DFT results

[PBEsol on HSE06 geometries] α-Al2O3 (R-3c), Ca on Al's site next to Cl on O's site, charge +2, spin 1, about C1 symmetry, nucleus: Ca with 7 O at 2.09 to 2.84 Å and 1 Cl at 2.50 Å, part of the defect, 4.04 Å from the atom with the most spin (remark: the isotropic part lacks core polarization): isotropic ⁴³Ca hyperfine coupling a = -8.15 MHz, axial ⁴³Ca hyperfine coupling b (A∥ = a + 2b) = -1.86 MHz